DFT results

A neutral missing Tl atom (V(Tl)) in DyTl (Pm-3m) (cell size N_atoms = 32) was studied in DFT-PBEsol (remark: doubtful: the cells may be in different spin or electronic states, so their differences needn't come from the stated change), where its density of states within about 0.4 eV of the Fermi level equals 2.807 states/eV per atom, its spin polarisation near the Fermi level equals -74.35 %, its net spin moment of the cell equals 74.12 μB and its largest spin moment on one atom equals 4.593 μB.

Within vdW-DF-C09, LiCrBr4 (P2/m) (remark: without LO-TO splitting) is found to have a highest zone-center phonon frequency of 345 cm⁻¹.

Sn substituting for S in rock-salt CdS (Fm-3m) (1 in 16) was studied in LDA (VWN) (remark: doubtful: the moment doesn't fit the electron count, so bands are partly filled on this k-mesh), where its net spin moment of the cell equals 1.102 μB and its largest spin moment on one atom equals 0.166 μB.

A neutral missing Pt atom (V(Pt)) in Hf5Pt3 (P6_3/mcm) (Pt-rich environment, 32 atoms per supercell) was studied in DFT-r2SCAN, where its formation energy equals 4.5 eV.